Simulation summary

subsurface interstitial B under the ferromagnetic Ni(111) surface, 2.1 B atoms/nm², most stable site 2.15 to 4.3 Å deep by rev-vdW-DF2 → B vibrational frequency (lowest of three modes, frozen lattice) 640 1/cm, frequency ν of the second stiffest of the three localized B modes with the host held fixed 642 1/cm, highest of three vibrational eigenfrequencies with only the B atom free to move 676 1/cm
V_O+NH defect near the interface of monoclinic-phase HfO₂(001) on amorphous SiO₂, 0.2 Å into the monoclinic HfO2 from interface 1 by HSE06 (remark: one site in one model; the defect moves or rebonds away from this site; not checked against measurements) → E_b (positive if bound) relative to an isolated NH radical at fixed charge +2 -0.36 eV, binding energy (positive if bound) relative to a free NH radical (Fermi level at the VBM of monoclinic HfO2) -0.36 eV, binding energy (positive if bound) relative to a free NH radical (Fermi level at mid-gap of monoclinic HfO2) 3.23 eV
wurtzite AlN in P63mc, Pt on Al's site, charge +1, 2 unpaired electrons, no free-carrier scattering, 1e20 defects/cm³ by HSE06 (partly with r²SCAN force constants) + T-matrix and Boltzmann transport (remark: the same calculation in r2SCAN missed its lab check on dopants that give free carriers; the defect's scattering is probably a little low; leaves out scattering by the defect's spin or reorientation) → average phonon-defect scattering rate at 2 THz 190 ns⁻¹, average phonon-defect scattering rate at 3 THz 260 ns⁻¹, average phonon-defect scattering rate at 4 THz 63 ns⁻¹, average phonon-defect scattering rate at 6 THz 71 ns⁻¹, average phonon-defect scattering rate at 8 THz 100 ns⁻¹, average phonon-defect scattering rate at 12 THz 130 ns⁻¹
Zn2SnO4 (P4122) with Si on 6.25% of the Zn sites (1.5×10²¹ cm⁻³), periodic array of neutral dopants, site beside 4 O, at the undoped r2SCAN lattice, site symmetry 2, no spin-orbit coupling by LAK on r²SCAN geometries (remark: not checked against measurements; another form is close in energy, and other methods may prefer it) → doping shift ΔE_v of the lowest-energy component of the split VB edge -0.527 eV, spectral weight carried by the lowest component of the split valence band maximum 11 %, energy shift upon doping of the second-lowest component of the split valence band maximum 0.025 eV, spectral weight carried by the second-lowest component of the split valence band maximum 66 %
amorphous InGaZnO₄ quenched at 270 K/ps, O atom (neighbours Ga at 1.87 Å (which has 4 O), Zn at 1.97 Å (4 O), Ga at 2.05 Å (4 O), Zn at 2.12 Å (4 O); 2.38 Å from the defect) at an O vacancy with one H 2.3 Å away (charge -1; as H on metal; the missing O was bonded to 2 In and 2 Zn; the metals nearest to the vacant site are Zn at 1.6 Å, In at 1.8 Å, Zn at 1.9 Å, In at 2.3 Å and Ga at 3.4 Å) by HSE06 on r²SCAN geometries (remark: such values missed their lab check; a learned potential made the glass; it may ionize in a larger cell; metals trap two of the electrons, and in HSE06 such forms are almost never as stable as charge +1; the sign means little, as η is near 1) → C_Q(¹⁷O) 3.62 MHz, EFG tensor asymmetry 0.93
HfZrO₄ in Pc, defect pair of Y on the Zr site and a H interstitial defect, polar orthorhombic phase, Hf and Zr in alternate (001) planes, charge -2 by r2SCAN (remark: such values missed their lab check) → initial-state O 1s BE shift vs. pristine bulk (one atom, 1.9 Å from defect center) -0.50 eV, initial-state O 1s BE shift vs. pristine bulk (one atom, 2.0 Å from defect center) -0.53 eV, initial-state O 1s BE shift vs. pristine bulk (one atom, 2.3 Å from defect center) -0.37 eV, initial-state O 1s BE shift vs. pristine bulk (one atom, 2.5 Å from defect center) -0.04 eV, initial-state O 1s BE shift vs. pristine bulk (one atom, 2.8 Å from defect center) -0.51 eV, initial-state O 1s ΔBE referenced to the defect-free host (1 atom, distance to defect center 3.1 Å, algebraic minimum over 2 nonequivalent sites at that distance) -0.26 eV
adsorbed Pb monomer on clean α-Al₂O₃(0001) by r²SCAN+rVV10 (remark: this method missed its lab check on metal adatoms) → E_b of the adatom relative to the free atom (negative = bound) -1.699 eV
amorphous indium zinc oxide with an atomic In:Zn ratio of 1:1, In atom (bonded to 6 O; 3.99 Å from the defect) at an O vacancy (charge 0; the missing O was bonded to 1 In and 2 Zn; nearest metals Zn at 1.4 Å, Zn at 1.7 Å, In at 1.9 Å, Zn at 3.4 Å and Zn at 3.5 Å) by LAK on r²SCAN geometries (remark: such values missed their lab check, which had only other elements; a learned potential made the glass; the sign means little, as η is near 1) → QCC C_Q for In-115 159 MHz
hydroxylated hexagonal La2O3(0001), with 10.0 OH per nm², O atom (in C6H17N2OZr; bonded to H and Zr, and to La of the surface; accepting an H bond from O) of the adsorbed product of the step O-Zr(NEtMe)3* + H2O → O-Zr(NEtMe)2(OH)* + HNEtMe (earlier: Zr(NEtMe)4 binds at O-H and loses NEtMe as HNEtMe), coverage 0.83 per nm² by r²SCAN ΔSCF on r²SCAN+rVV10 geometries (remark: not checked against measurements; one of several forms of this termination; the surface is metastable, as it has a lower form; the product may have lower forms) → initial-state contribution to the O 1s core-level shift relative to O bonded to 2 H in gas-phase H₂O -1.55 eV
Si in Fd3̄m, palladium replacing silicon at the Shockley partial of 90° character, Burgers vector 1/6⟨112⟩, line along ⟨110⟩, glide plane (111), core structure: glide set, with the double-period reconstruction, one defect per 15.4 Å of line by HSE06 on r²SCAN geometries (remark: not checked against measurements) → ε(0/-1) − E_VBM in the bulk 0.87 eV
hydroxyl-covered monoclinic ZrO₂(1̄11) with a bridging OH density of 4.5 × 10¹⁴ cm⁻², F atom (bonded to Cl) of intact adsorbed ClF3, coverage 0.75 per nm² by r²SCAN ΔSCF on r²SCAN+rVV10 geometries (remark: its lab check passed, but had no case like this; at best metastable, as a reacted form is lower; less sure, as electrons probably drifted into a level that the hole pulls down) → E_B(F 1s) (adsorbate-free surface E_vac = 0, calibrated to one experimental line) 688.65 eV
reaction HI* → H* + I* on Ru(0001) precovered with 0.6 cymene per nm², 1.59 nm² cell, cymene: p-cymene by harmonic transition-state theory on r²SCAN+rVV10//rev-vdW-DF2 (remark: the same calculation in rev-vdW-DF2 missed its lab check on clean surfaces' barriers; an adsorbed state may be short-lived; the path may rise further; only an estimate, as no saddle converged) → decadic logarithm of the forward rate coefficient in s⁻¹ at 200 °C 9.8, decadic logarithm of the forward rate coefficient in s⁻¹ at 300 °C 10.4, decadic logarithm of the forward rate coefficient in s⁻¹ at 400 °C 10.8